Computed values

NiAlP (F-43m)
functional: PET-OMat-S (machine-learned potential)
average volume per atom: 14 A^3/atom

CdGe3I8 (R-3m)
functional: r2SCAN+rVV10
ΔHf: -0.7 eV/atom